Computed values

PBEsol run on As1 Cu1 Zn1 (P6_3mc), -4.5% (11-20) biaxial strain, out-of-plane dimension fixed finished: near-Fermi-level density of states (DOS, window half-width ≈ 0.2 eV) = 0.079 states/eV per atom, strain energy = 43.61 meV atom⁻¹, average in-plane stress (tensile positive) = -9.333 GPa
HSE06 run on Hf1 S2 Se2 W1 (P-3m1) finished: near-Fermi-level density of states (DOS, window half-width ≈ 0.2 eV) = 0.218 states/eV per atom